[vdW-DF2] hexafluorobutadiene adsorbed on bare NiAl(110), undissociated, 1.08 molecules/nm² (remark: the same calculation in r2SCAN+rVV10 missed its lab check; at best metastable, as a reacted form is lower in r2SCAN+rVV10): adsorption energy (negative if bound) = -0.39 eV
[r²SCAN+rVV10] 4H-SiC(0001), with one H on each top Si atom, gain peak (mostly the umbrella of CH3 bonded to Si) in the infrared difference spectrum (after less before, reacting groups only, field normal to the surface, 20 cm-1 line width) of the step Si-H* + SiMe3(NMe2) → Si-SiMe3* + HNMe2, 1.0 nm² cell (remark: the product may have lower forms): harmonic wavenumber = 1272 cm-1